Simulation summary

HfPt6Ge6 [P6/mmm] by DFT-PBEsol => D(E) averaged from about 0.4 eV below to about 0.4 eV above EF 0.573 states/eV per atom
BiTe [P4/mmm] by r2SCAN+D3(BJ) => D(E) averaged from about 0.4 eV below to about 0.4 eV above EF 0.478 states/eV per atom
Pt6Zn3Al2Ga [Cmmm] by HSE12 => D(E) averaged from about 0.4 eV below to about 0.4 eV above EF 0.186 states/eV per atom
Rh3Cu2Ag2 [Amm2] by r2SCAN+D3(BJ)-ATM => D(E) averaged from about 0.4 eV below to about 0.4 eV above EF 0.828 states/eV per atom, spin polarization near the Fermi level -16.00 %, highest spin moment of any atom 0.685 μB
HfWN2 [P-6], under biaxial strain of +1.6% in the (10-10) plane, other dimensions fixed by MS1 => D(E) averaged from about 0.4 eV below to about 0.4 eV above EF 0.176 states/eV per atom
Ta4FeP [P4/mcc], (001) in-plane biaxial strain of +1.2% by DFT-PBEsol => D(E) averaged from about 0.4 eV below to about 0.4 eV above EF 0.869 states/eV per atom, strain energy Es 5.753 meV per atom, half-trace of the in-plane stress tensor (compression negative) 4.881 GPa
Co3Pd2 [R-3m], NM calculation by DFT (r2SCAN) => D(E) averaged from about 0.4 eV below to about 0.4 eV above EF 2.153 states/eV per atom, energy difference ΔE relative to the calculation started from ferromagnetic (FM) order 724.9 meV per Co atom
ordered Hf0.5Ti0.5Pd2 [Pmma] by DFT (r2SCAN) (remark: doubtful: it relaxed to a cell whose proportions differ from the given one's by over 8%) => D(E) averaged from about 0.4 eV below to about 0.4 eV above EF 0.561 states/eV per atom, configurational energy (Cmmm ordering taken as zero) -2.953 meV per atom